r²SCAN predicts that ordered Ta0.5Nb0.5Au (#35) has a shear modulus of 32.7 GPa, a Young's modulus of 92.4 GPa, a Poisson ratio of 0.41, a density of 15.7 g/cm³, a hydrostatic bulk modulus of 177 GPa and a universal anisotropy index of 2.5.
r²SCAN predicts that Ga3Cr2Nb4C3 (#15) has a nearest neighbours (Cr–C) of 2.08 Å, a nearest neighbours (Nb–C) of 2.14 Å and a nearest neighbours (Cr–Ga) of 2.68 Å.
r²SCAN gives Al2SrGeO6 (#15) a quadrupole coupling size (Al) of 5.06 MHz, a highest NQR line (Al) of 1.41 MHz, a field gradient Vzz (Ge) of -7.59 ×10²¹ V/m², a field gradient's asymmetry (Ge) of 0.08, a quadrupole coupling size (Ge) of 36.0 MHz and a highest NQR line (Ge) of 5.99 MHz.
r²SCAN gives In5V2Ti4 (#10) a largest spin moment within a sphere of 0.44 μB.
r²SCAN gives yttrium palladium bismuthide (YPdBi) (#186) a colour CIELAB (L*) of 75, a colour CIELAB (a*) of -3, a colour CIELAB (b*) of -2 and a colour CIELAB (C*) of 3.
r2SCAN+rVV10 predicts that PrO4N (#39) has a volume of 13.1 Å³ per atom.
r²SCAN gives Al3Si (Pm-3m) (remark: metallic, and in good metals electrons carry most of the heat) an electronic thermal conductivity by Wiedemann Franz at 300 K of 150 W/(m K), a bulk over shear modulus of 3.92, a longitudinal sound speed of 6.34 km/s, a transverse sound speed of 2.77 km/s, a mean sound speed of 3.12 km/s, a Debye temperature of 375 K and a minimum lattice thermal conductivity of 1.1 W/(m K).
r2SCAN+rVV10 shifted to the HSE06 gap predicts that SrNaRbCl4 (#11) has a refractive index at long wavelengths of 1.59, an electronic permittivity of 2.52, a refractive index at 589 nm of 1.61, a birefringence at long wavelengths of 0.018, a birefringence at 589 nm of 0.018 and a Abbe number of 47.
r²SCAN gives In3Y2Ge3 (#47) an interband ε2 (0.5 eV) of 93, an interband ε2 (0.75 eV) of 57, an interband ε2 (1 eV) of 40, an interband ε2 (1.25 eV) of 35, an interband ε2 (1.5 eV) of 29 and an interband ε2 (2 eV) of 23.
r²SCAN gives Cu4Hf3Ge4 (#71) a reflectance (450 nm) of 50 %, a reflectance (550 nm) of 49 %, a reflectance (633 nm) of 46 % and a reflectance (650 nm) of 46 %.
r2SCAN+rVV10 gives BaGeTe3 (#12) a mean Bader charge (Ba) of 1.44 e, a mean Bader charge (Ge) of 0.46 e and a mean Bader charge (Te) of -0.63 e.
r²SCAN predicts that Cu3CoTi8 (#123) has a mean Bader basin volume (Ti) of 13.2 Å³, a mean Bader basin volume (Co) of 17.6 Å³ and a mean Bader basin volume (Cu) of 18.1 Å³.